Compound	Case	Theory	Remark	Shortest Cr-O distance from the solute [Å]	Shortest Cr-Ru distance from the solute [Å]	Bader charge of the Cr solute [e]	Hirshfeld magnetic moment of the Cr solute [μB]	Voronoi volume of the Cr solute [Å³]
chromium at the coincidence-lattice interface between Ru(0001) and the O-terminated (0001) face of α-quartz SiO2	preferred site, area per solute 0.82 nm², surface cell ratio 13:4, relative rotation 13.9°, residual SiO2 strain -0.9% / -0.9%	r2SCAN	an idealized interface, with no sites tried inside the SiO2	1.90	2.49	1.51	2.89	11.2